DFT results

formula, space group, system, theory, remark, "mean in-plane stress, positive in tension [GPa]"
zincblende zinc sulfide, -, biaxially strained by +1.6% in the (001) plane, DFT-LDA, doubtful, 1.387
Hf2ZrTiO8, P-42m, biaxially strained by -4.5% in the (001) plane, DFT (PBE), -, -22.72